DFT results

SG4 run on YScGa, film, in (100) orientation,, roughly 8 angstroms thick, using the ordered phase's crystallographic axes, outermost gallium atoms replaced by aluminum finished: WF = 4.0 eV
vdW-DF-cx run on Ru₂PtCuAl₂ (space group P4/mmm, no. 123), (110) face, 4.3 Å thick layer finished: WF = 4.5 eV
rVV10 run on ZrS, film, in (100) orientation,, approx. thickness 9 Å, Te instead of the outermost S finished: WF = 4.1 eV
DFT (PBEsol) run on Sc3NiAl3Si2, (10-10) film, about 11 Å thick (on the ordered crystal's own axes), with Y for the outermost Sc finished: WF = 2.9 eV
N12 run on SrZn2GeSi (space group I4mm), (100) surface, 8.7 Å film finished: WF = 3.1 eV
HSE12s run on FePt₄ (space group I4/m, no. 87), (100) face, 6.1 Å thick layer finished: WF = 5.0 eV
DFT (r2SCAN) run on Ti3Al (space group P63/mmc), (10-10) surface, 9.9 Å film finished: WF = 3.4 eV
HSEsol run on Ca₂Zn₃In (space group Cm, no. 8), (010) face, 4.5 Å thick layer finished: WF = 3.2 eV
DFT (PBEsol) run on Cu₅Al (space group P-62m, no. 189), (10-10) face, 3.8 Å thick layer finished: WF = 4.4 eV
BEEF-vdW run on Cs4PtO4, (010) film, about 13 Å thick (on the ordered crystal's own axes) finished: WF = 3.7 eV
hybrid DFT (HSE06) run on PtAg₃ (space group R-3m, no. 166), (11-20) face, 4.2 Å thick layer finished: WF = 4.2 eV
DFT (PBEsol) run on Zr4N3 (space group I4/mmm), (100) surface, 4.5 Å film (remark: doubtful) finished: WF = 2.6 eV